Calculated properties

triclinic copper indium aluminum selenide (Cu4In3AlSe8) (P1), (001) facet, Cu-terminated, with Se beneath, from the bulk band edges by HSE06 → electron affinity 4.63 eV
2H-molybdenum sulfoselenide (P63mc), native Se interstitial by r2SCAN+rVV10 with HSE06 band edges → transition level above valence band (0/-2) 1.18 eV, transition level below conduction band (0/-2) 0.18 eV
NiCoTe2 (P-4m2) by r2SCAN+rVV10 → layer strain when freed -1.4 %, layer spacing in the crystal 6.00 Å, shortest contact between layers 3.83 Å
fcc nickel, vacancy-assisted diffusion of substitutional Ti on Ni sites by r2SCAN → migration barrier (in all three dimensions) 1.23 eV, top of the highest hop in which the guest moves 0.55 eV, activation energy of diffusion 2.64 eV, vacancy formation energy 1.52 eV, solute-vacancy binding energy (positive if they attract) 0.11 eV; vs measured: Ni (Fm-3m): activation energy of diffusion = 257 kJ/mol (for Ti, dilute)
cubic silver indium chromium selenide (AgInCr4Se8) (F-43m), (110) facet, Cr-terminated, with 2 Se beneath, from the bulk band edges by HSE06 → ionization energy 5.55 eV
double perovskite lanthanum zinc titanate, O-site F, site 4e, (x, y, z) = (0.34, 0.22, 0.04), μ limit with the lowest defect E_form by r2SCAN with HSE06 band edges (remark: further charges may be stable) → formation energy with Fermi level in mid gap 0.07 eV
monoclinic calcium pyrotantalate (C2/m), O-site Cl, 8j, frac. coords. 0.23 0.16 0.21 by HSE06 → transition level above valence band (+1/0) 4.43 eV, transition level below conduction band (+1/0) 1.82 eV, transition level above valence band (0/-1) 5.50 eV, transition level below conduction band (0/-1) 0.75 eV
cubic barium platinum zirconium oxide (Ba2PtZrO6) (Fm-3m), vacancy on the Zr sublattice by r2SCAN with HSE06 band edges (remark: further charges may be stable) → emission width at 300 K (electron capture at charge -3) 0.52 eV
rhombohedral barium zirconium oxide (R-3c), native O interstitial by HSE06 (remark: further charges may be stable) → transition level above valence band (0/-2) 2.63 eV, transition level below conduction band (0/-2) 2.07 eV
Al0.111In0.889Sb (F-43m), random solid solution by HSE06 → calculated band gap 0.57 eV
monocalcium silicate-walstromite, H interstitial by HSE06 → transition level above valence band (+1/-1) 4.41 eV, transition level below conduction band (+1/-1) 2.19 eV
tetragonal Ag2BeGeSe4 (I-4), Se-site F, in the growth environment that most promotes this defect by r2SCAN with HSE06 band edges → formation energy with Fermi level in mid gap 1.97 eV
cubic carbon (Fd-3m), P on a lattice site neighboring Ge on a lattice site by HSE06 → transition level above valence band (+1/0) 4.49 eV, transition level below conduction band (+1/0) 0.81 eV
413 MAX phase AlTi4N3 by r2SCAN → energy of formation -1.64 eV/atom
fresnoite (Ba2TiSi2O8), Ti-on-Si antisite, in the growth environment that most promotes this defect by r2SCAN with HSE06 band edges (remark: further charges may be stable) → formation energy with Fermi level in mid gap 0.86 eV
PtTe (R-3m), dilute In solute by r2SCAN+rVV10 (remark: it replaces Te; with a chemical potential of -0.73 eV for the replaced atom) → heat of solution from its element -0.40 eV
cubic In4GeS4(100) (Pa-3), S-terminated, with 2 In beneath, from the bulk band edges by HSE06 → electron affinity 4.42 eV
tetragonal CdZnGe2P4 (I-4), P-site C, in the growth environment that most promotes this defect by r2SCAN with HSE06 band edges → formation energy with Fermi level at valence band top (charge +1) 3.22 eV, formation energy with Fermi level at valence band top (charge 0) 3.02 eV, formation energy with Fermi level at valence band top (charge -1) 3.05 eV
monoclinic NaVO2F2 (P21), F-on-O antisite, Wyckoff position 2a (0.41, 0.51, 0.86) by r2SCAN with HSE06 band edges (remark: further charges may be stable; Its formation energy is below zero at every Fermi level, so either the crystal takes up this defect in bulk, or a competing phase that would limit it isn't listed) → zero phonon line (hole capture at charge 0) 2.61 eV, relaxation energy (hole capture at charge 0) 1.12 eV, mean phonon energy (hole capture at charge 0) 73 meV, lower bound on the Huang Rhys factor (hole capture at charge 0) 15.4, classical barrier to nonradiative capture (hole capture at charge 0) 0.49 eV, emission peak if radiative (hole capture at charge 0) 1.48 eV
tetragonal yttrium silver telluride (YAgTe2) (P-421m), Y-site Mg, in the growth environment that most promotes this defect by r2SCAN+rVV10 with HSE06 band edges → formation energy with Fermi level in mid gap -0.02 eV
zinc-blende boron monoarsenide, C hopping between interstitial positions, doubly negative by r2SCAN → migration barrier (at least along [0 0 1]) 1.43 eV
orthorhombic rubidium phosphinate (Pnma), O-site Cl by HSE06 (remark: further charges may be stable) → transition level above valence band (+1/-1) 3.70 eV, transition level below conduction band (+1/-1) 3.08 eV
orthorhombic Mg8B5N10I (Imma), N-on-B antisite, 8h position, fractional coordinates 0, 0.04, 0.65 by r2SCAN with HSE06 band edges (remark: further charges may be stable) → transition level above valence band (+2/+1) 1.69 eV, transition level below conduction band (+2/+1) 2.24 eV, transition level above valence band (+1/0) 2.02 eV, transition level below conduction band (+1/0) 1.92 eV
Ba3ZrRuO7 (I4mm), (103) surface, ending in half a plane of O over ZrO by r2SCAN → work function 3.03 eV